DFT results

| Formula | Space group | System | Theory | Result |
|---|---|---|---|---|
| Ru4TaHf3 | Im-3m | - | DFT-r2SCAN | density 14.09 g/cm³; energy above competing phases 24 meV/atom; cohesive energy 7.26 eV/atom; states at Fermi level 0.41 per eV per atom |
| Al2BiSe4 | P4/nnc | - | DFT-r2SCAN | density 4.91 g/cm³; energy above competing phases -48 meV/atom; cohesive energy 3.67 eV/atom |
| Ga2Mg3Ba | C2/m | - | DFT-r2SCAN | density 3.78 g/cm³; energy above competing phases 9 meV/atom; cohesive energy 2.46 eV/atom; states at Fermi level 0.43 per eV per atom |
| BeZnSe2 | P-4m2 | - | r2SCAN+rVV10 | density 4.91 g/cm³; energy above competing phases 26 meV/atom; cohesive energy 3.60 eV/atom |
| GaPt5Zr | P4/mmm | - | DFT-r2SCAN | density 16.48 g/cm³; energy above competing phases -27 meV/atom; cohesive energy 6.19 eV/atom; states at Fermi level 0.27 per eV per atom |
| enargite-type Cu3PS4 | - | - | DFT-r2SCAN | density 4.24 g/cm³; energy above competing phases -63 meV/atom; cohesive energy 3.72 eV/atom |
| Sn2PdLi | Fm-3m | - | r2SCAN+rVV10 | density 7.76 g/cm³; energy above competing phases 113 meV/atom; cohesive energy 3.59 eV/atom; states at Fermi level 0.43 per eV per atom |
| Sc6TcBi2 | P-62m | - | DFT-r2SCAN | density 6.21 g/cm³; energy above competing phases -46 meV/atom; cohesive energy 4.44 eV/atom; states at Fermi level 0.47 per eV per atom |
| Cr8Mo8Nb16H | Amm2 | spin-restricted | DFT-r2SCAN | density 8.78 g/cm³; cohesive energy 5.29 eV/atom; states at Fermi level 0.559 per eV per atom |
| BaPd2Ga | Pmmn | - | r2SCAN+rVV10 | density 7.52 g/cm³; energy above competing phases 8 meV/atom; cohesive energy 4.25 eV/atom; states at Fermi level 0.32 per eV per atom |
| CdMg2Se3 | Cc | - | DFT-r2SCAN | density 4.08 g/cm³; energy above competing phases 4 meV/atom; cohesive energy 3.25 eV/atom |
| K3TeCl | P21/m | - | r2SCAN+rVV10 | density 2.40 g/cm³; energy above competing phases 56 meV/atom; cohesive energy 2.90 eV/atom |
| TbSeBr | Pmmn | - | rev-vdW-DF2 | density 5.70 g/cm³; energy above competing phases 13 meV/atom |
| Zr18N | P-3m1 | spin-restricted | DFT-r2SCAN | density 6.44 g/cm³; cohesive energy 5.85 eV/atom; states at Fermi level 0.603 per eV per atom |
| SnPdSc | P-62c | - | DFT-r2SCAN | density 7.69 g/cm³; energy above competing phases -37 meV/atom; cohesive energy 4.66 eV/atom; states at Fermi level 0.33 per eV per atom |
| Ru3Zr2Y | P4/mmm | - | DFT-r2SCAN | density 8.80 g/cm³; energy above competing phases -6 meV/atom; cohesive energy 6.35 eV/atom; states at Fermi level 0.31 per eV per atom |